DFT results

crystal	space group	system	theory	remark	result
In3AsS3	#8	-0.75% biaxial strain parallel to (010)	r2SCAN	-	strain energy 0.735 meV/atom; ⟨σ_∥⟩ (tension positive) -0.507 GPa
FeRu3Al12	#38	-2.25% biaxial strain parallel to (001)	PBEsol	-	strain energy 13.03 meV/atom; ⟨σ_∥⟩ (tension positive) -5.661 GPa
CdZrSi2O7	#5	-4.5% strain along the [100] axis, no transverse cell relaxation	MACE-MPA-0 (machine-learned potential)	-	strain energy 19.15 meV/atom; uniaxial stress σ (positive in tension) -11.16 GPa
ordered GaSb0.25As0.75	#8	+1.5% [001] uniaxial strain	LDA	-	strain energy 1.778 meV/atom; uniaxial stress σ (positive in tension) 1.588 GPa
SiO2 (silicon dioxide)	#19	+1% biaxial strain in (001), no Poisson relaxation	non-SCC DFTB (tight binding)	-	strain energy 0.368 meV/atom; ⟨σ_∥⟩ (tension positive) 0.447 GPa
Ru2AgCu3	Amm2	-1.5% uniaxial strain along [001]	PET-OMat-S (machine-learned potential)	-	strain energy 1.497 meV/atom; uniaxial stress σ (positive in tension) -2.273 GPa
HfSn2SSe5	P3m1	+1.5% uniaxial strain along [1-100]	PET-OMat-S+D3(BJ) (machine-learned potential)	-	strain energy 1.732 meV/atom; uniaxial stress σ (positive in tension) 1.497 GPa
Ta7Mo	#166	+2.4% [1-100] uniaxial strain	EAM (force field)	-	strain energy 6.308 meV/atom; uniaxial stress σ (positive in tension) 4.740 GPa
LiBa4Bi3O12	#229	+1% [111] uniaxial strain	r2SCAN	-	strain energy 0.592 meV/atom; uniaxial stress σ (positive in tension) 1.454 GPa
Hg2PoTe	#123	+3% [110] uniaxial strain	HSE06	doubtful	strain energy 5.755 meV/atom
rock-salt nickel monoxide	-	+0.8% biaxial strain parallel to (001)	PBEsol	not the ground state; doubtful	strain energy 0.751 meV/atom; ⟨σ_∥⟩ (tension positive) 1.974 GPa
Co2PdSi2	P4/mbm	+2.4% biaxial strain in the (100) plane	r2SCAN	doubtful	strain energy 15.17 meV/atom
Ti2NbSb	#40	-2.25% biaxial strain parallel to (001)	PET-OMat-S (machine-learned potential)	-	strain energy 8.922 meV/atom; ⟨σ_∥⟩ (tension positive) -3.753 GPa
CaGe2O5	#2	+1% biaxial strain parallel to (010)	rigid-ion Morse (force field)	doubtful	strain energy 2.119 meV/atom; ⟨σ_∥⟩ (tension positive) 2.846 GPa
K4InBrCl4	#8	-1.2% biaxial strain parallel to (001)	CHGNet 0.3.0 (machine-learned potential)	-	strain energy 0.741 meV/atom; ⟨σ_∥⟩ (tension positive) -0.288 GPa
WZ indium(III) phosphide	-	+2.25% [0001]/[1-100] shear strain	OFR2	-	strain energy 1.031 meV/atom; shearing stress 0.591 GPa
ordered In0.8Al0.2P0.8Sb0.2	#160	+0.5% [0001] uniaxial strain	MACE-MPA-0 (machine-learned potential)	-	strain energy 0.186 meV/atom; uniaxial stress σ (positive in tension) 0.441 GPa
VRh3	#221	-0.8% biaxial strain parallel to (001)	PET-MAD-S 1.6 (machine-learned potential)	-	strain energy 2.298 meV/atom; ⟨σ_∥⟩ (tension positive) -3.420 GPa
GeSi5	#13	+3% biaxial strain in (001), no Poisson relaxation	PBEsol	-	strain energy 22.48 meV/atom; ⟨σ_∥⟩ (tension positive) 5.511 GPa
Pt2Ni3Al5	#10	-1.2% [001] uniaxial strain	PET-OMat-S (machine-learned potential)	-	strain energy 0.479 meV/atom; uniaxial stress σ (positive in tension) -0.998 GPa
CdPb4Se5	#139	+2% biaxial strain parallel to (110)	PBEsol	-	strain energy 8.846 meV/atom; ⟨σ_∥⟩ (tension positive) 2.415 GPa
C10H6Ga2F4N4	C2/m	-1.5% uniaxial strain along [001]	rVV10	-	strain energy 0.040 meV/atom; uniaxial stress σ (positive in tension) -0.079 GPa
Bi2YInO6	#7	+2.4% biaxial strain parallel to (001)	r2SCAN	-	strain energy 9.397 meV/atom; ⟨σ_∥⟩ (tension positive) 4.404 GPa
Ta2SnO6	#15	+2% strain along the [010] axis, no transverse cell relaxation	PBEsol	-	strain energy 3.221 meV/atom; uniaxial stress σ (positive in tension) 3.967 GPa
CuS2C2O6F6	#2	-0.5% [010] uniaxial strain	SevenNet-0+D3(BJ) (machine-learned potential)	-	strain energy 0.025 meV/atom; uniaxial stress σ (positive in tension) -0.131 GPa
NaTiSe4	#14	+3% biaxial strain in (010), no Poisson relaxation	PBEsol	-	strain energy 8.473 meV/atom; ⟨σ_∥⟩ (tension positive) 1.770 GPa
SnPtO4	Cmmm	-0.75% biaxial strain in the (100) plane	r2SCAN+D3(BJ)	-	strain energy 2.508 meV/atom; ⟨σ_∥⟩ (tension positive) -4.770 GPa
BiTe (bismuth monotelluride)	#225	-1.5% biaxial strain parallel to (001)	PET-OMat-S (machine-learned potential)	-	strain energy 4.077 meV/atom; ⟨σ_∥⟩ (tension positive) -1.283 GPa
Zr2WTi2C5	#160	+2% strain along the [0001] axis, no transverse cell relaxation	PET-OMat-S (machine-learned potential)	-	strain energy 6.203 meV/atom; uniaxial stress σ (positive in tension) 8.709 GPa
zinc aluminate spinel	#227	+1% strain along the [110] axis, no transverse cell relaxation	rigid-ion Morse (force field)	-	strain energy 1.069 meV/atom; uniaxial stress σ (positive in tension) 3.631 GPa
YMn3Ga9	#12	+1.5% [001] uniaxial strain	PET-OMat-S (machine-learned potential)	-	strain energy 1.090 meV/atom; uniaxial stress σ (positive in tension) 1.503 GPa
TiSb3P	Pm	+2% uniaxial strain along [010]	optPBE-vdW	doubtful	strain energy 2.566 meV/atom